Computed values

vdW-DF-cx gives cubic MnAgRb$_2$F$_6$ (Fm-3m) (+1.6% [111] uniaxial strain) a magnetization M of 0.40 Bohr magnetons per atom.
PBE gives rhombohedral FeLaO$_3$ (under biaxial strain of -3% in the (0001) plane) a magnetization M of 0.00 Bohr magnetons per atom. When unstrained FeLaO3 (orthorhombic perovskite, Pnma) is measured, the saturation moment per atom is 0.0088 μB (single crystal, in a saturating field, weak ferromagnetic moment of canted antiferromagnet).
r2SCAN gives BaVO2S (Pmm2) (+2.25% uniaxial strain along [010], other dimensions held) a magnetization M of 0.20 Bohr magnetons per atom.
rev-vdW-DF2 predicts that monoclinic FeOCl (P2/c) (-0.5% [100] uniaxial strain) has a magnetization M of 0.00 Bohr magnetons per atom.
RPBE predicts that hexagonal Zn$_3$Mn (P6$_3$/mmc) has a magnetization M of 0.77 Bohr magnetons per atom.
LDA predicts that V2Se3Te (Pmn21) (on the lattice of Mo2Se3Te) has a magnetization M of 0.27 Bohr magnetons per atom.
LDA predicts that monoclinic MnGeS$_2$ (C2/m) (at the lattice parameters of MnSnS$_2$) has a magnetization M of 0.00 Bohr magnetons per atom.
optB88-vdW predicts that tetragonal VSrSb$_2$ (I4/mmm) (at the lattice parameters of SrVBi$_2$) has a magnetization M of 0.72 Bohr magnetons per atom.
PBE gives rhombohedral MoCdLa$_2$O$_6$ (R-3) a magnetization M of 0.20 Bohr magnetons per atom.
PBE predicts that orthorhombic Sn$_2$Fe$_3$Mo$_3$ (Amm2) (+2.4% [001] uniaxial strain) has a magnetization M of 0.90 Bohr magnetons per atom.
PBE+U gives Gd5Ru3Zn2 (I213) a magnetization M of 3.59 Bohr magnetons per atom.
r²SCAN+rVV10 predicts that rhombohedral MnBiO$_3$ (R3m) has a magnetization M of 0.80 Bohr magnetons per atom. In experiments on MnBiO3 (phase not stated), the saturation moment per atom is 0.72 μB (bulk, low temperature, per perovskite unit cell).
PBE gives tetragonal NiCs$_2$O$_2$ (I4/mmm) a magnetization M of 0.40 Bohr magnetons per atom.
r2SCAN gives tetragonal V$_2$TiSr$_4$O$_{10}$ (I4/mmm) a magnetization M of 0.12 Bohr magnetons per atom.
PBE gives a sheet of VTe2 (+0.75% uniaxial strain in its plane, at right angles to a shortest lattice vector) a magnetization M of 0.31 Bohr magnetons per atom.
RPBE gives monoclinic V$_2$MoHfO$_8$ (P2) a magnetization M of 0.33 Bohr magnetons per atom.